| Compound | Space group | Case | Functional | Remark | Result |
|---|---|---|---|---|---|
| wurtzite beryllium monoxide | P6$_3$mc | $\mathrm{Au_{i}}$ center | r2SCAN | this charge state isn't settled | QTAIM charge of the Au atom with the defect in the -2 charge state -1.59 e; QTAIM charge of the Au atom with the defect in the -3 charge state -2.26 e; QTAIM charge of the Au atom with the defect in the -5 charge state -3.64 e |
| zinc-blende aluminum monophosphide | - | $\mathrm{Au_{Al}}$ center | r2SCAN | this charge state isn't settled | QTAIM charge of the Au atom with the defect in the +1 charge state -0.13 e; QTAIM charge of the Au atom with the defect in the 0 charge state -0.14 e |